Computed values

gaseous IrI(CO)3, name: tricarbonyliodoiridium by ωB97M-V//ωB97X-D3(BJ) -> RMS orbital radius of the additional electron in the relaxed negative ion 2.3 Å
gaseous Ir(NO), name: nitrosyliridium by ωB97M-V//ωB97X-D3(BJ) -> RMS orbital radius of the additional electron in the relaxed negative ion 2.0 Å
gaseous GaMe(NMe2)2, name: bis(dimethylamido)(methyl)gallium by ωB97M-V//ωB97X-D3(BJ) (remark: the ion is at best metastable) -> RMS orbital radius of the additional electron in the relaxed negative ion 2.4 Å
gaseous WCp(NO), name: (cyclopentadienyl)(nitrosyl)tungsten by ωB97M-V//ωB97X-D3(BJ) -> RMS orbital radius of the additional electron in the relaxed negative ion 2.1 Å
gaseous SiMe(OH)2, name: dihydroxo(methyl)silicon by ωB97M-V//ωB97X-D3(BJ) -> RMS orbital radius of the additional electron in the relaxed negative ion 1.9 Å
gaseous Si(CF3)4, name: tetrakis(trifluoromethyl)silane by ωB97M-V//ωB97X-D3(BJ) -> RMS orbital radius of the additional electron in the relaxed negative ion 1.8 Å
gaseous InEtCl, name: chloro(ethyl)indium by ωB97M-V//ωB97X-D3(BJ) -> RMS orbital radius of the additional electron in the relaxed negative ion 2.2 Å
gaseous P(CF3)3, name: tris(trifluoromethyl)phosphine by ωB97M-V//ωB97X-D3(BJ) -> RMS orbital radius of the additional electron in the relaxed negative ion 1.8 Å